Computed values

compound; method; remark; log10 of the desorption rate constant in s⁻¹ (200 °C); log10 of the desorption rate constant in s⁻¹ (300 °C); log10 of the desorption rate constant in s⁻¹ (400 °C)
surface-bound Al(C₂H₅)₂Cl on aluminum-terminated RuAl(100); detailed balance with unit sticking on RPBE//rev-vdW-DF2; the same calculation in rev-vdW-DF2 missed its lab check on binding energies; 11.4; 12.7; 13.6